DFT results

potarite (HgPd) | r2SCAN | PDOS(E$_F$) of palladium 4d orbitals per eV per atom of Pd 0.15 | PDOS(E$_F$) of mercury 5d orbitals per eV per atom of Hg 0.015
tetragonal NiCoNaAs$_2$ (#119) | r2SCAN | atomic volume 16.2 Å^3/atom
BaAuGe2 (Cmcm) | r2SCAN | nearest-neighbour bond length d(Au–Ge) 2.61 angstrom | NN Ge–Ge separation 2.61 angstrom | nearest-neighbour bond length d(Ba–Ge) 3.42 angstrom
cubic PaCdF$_6$ (#225) | r2SCAN | electron density-of-states effective mass 1.4 m_0 | CB effective density of states at 300 K 4.1e+19 per cm³ | splitting between the lowest CB and the next like-spin CB 0.46 eV | separation between the spin-up and spin-down conduction band minima 0.05 eV | valence band DOS mass 32 m_0 | effective valence band density of states (300 K) 4.6e+21 per cm³
tetragonal In$_6$AgCa (#123) | r2SCAN (remark: metallic, and in good metals electrons carry most of the heat) | B/G 6.94 | v$_l$ 2.79 km s⁻¹ | transverse acoustic velocity 0.97 km s⁻¹ | average sound velocity 1.10 km s⁻¹ | T$_D$ 110 K | minimum lattice thermal conductivity κ$_{min}$ 0.30 W/mK
Ti2InGa (P4/mmm) | r2SCAN | bulk modulus B 116 GPa
MgAg14Ga (Amm2) | r2SCAN | ΔH$_f$ -0.02 eV atom⁻¹
triclinic C$_{26}$H$_{36}$Cd$_2$N$_2$S$_6$ (#2) | r²SCAN+rVV10 | principal EFG component V$_{zz}$ at the N site -0.182 ×10²¹ V/m² | EFG asymmetry (N) 0.98 | absolute value of eQV_zz/h at the nitrogen nucleus 0.090 MHz | highest ν$_{NQR}$(N) 0.090 MHz | principal EFG component V$_{zz}$ at the Cd site 9.62 ×10²¹ V/m² | EFG asymmetry (Cd) 0.37